With HSE, we obtain for N on O's site next to a vacancy of Zn in wurtzite ZnO [P63mc] (charge 0, spin 1/2, about C1 symmetry, nucleus: Zn with 4 O at 1.94 to 2.06 Å, 2.89 Å from the atom with the most spin) (remark: this charge is never the stable one; the isotropic part lacks core polarization) an isotropic ⁶⁷Zn hyperfine coupling a of 0.40 MHz and an axial ⁶⁷Zn hyperfine coupling b (A∥ = a + 2b) of 0.72 MHz.
With HSE, we obtain for the complex formed by a Zn-on-Ga antisite defect and a Zn-on-Ga antisite defect in monoclinic InGaZnO4 [P2/m, no. 10] (Ga and Zn ordered in rows, charge +1, spin 3/2, about Cs symmetry, nucleus: Zn with 4 O at 1.95 to 2.00 Å, part of the defect, 2.52 Å from the atom with the most spin) (remark: the isotropic part lacks core polarization) an isotropic ⁶⁷Zn hyperfine coupling a of -7.80 MHz and an axial ⁶⁷Zn hyperfine coupling b (A∥ = a + 2b) of 0.64 MHz.